First-principles data

Formula, Space group, Case, Theory, Remark, Result, lab value
NbMo2W, P4/mmm, -, LAK, doubtful: it includes the strain energy of another functional's geometry, energy of mixing from NbW3 and NbMo3 in the P4/mmm structure -21.31 meV/atom, -
AlAg3, No. 25, at the lattice parameters of Ag3In, MS-B86bl, "doubtful: the k-mesh, or the interpolation on it, may be too coarse", density of states within about 0.2 eV of the Fermi level 0.299 states/eV per atom, -
In3AlN2PAs, No. 6, -, LDA, -, density of states within about 0.4 eV of the Fermi level 0.116 states/eV per atom, -
A15 SnV3, -, -, PBEsol, -, energy of formation -0.11 eV/atom, "formation enthalpy = -66.9 kJ/mol (cubic, 298 K)"